PbHgCu2S4 (space group I-42m), at 4 GPa
functional: r2SCAN meta-GGA
calculated band gap: 0.00 eV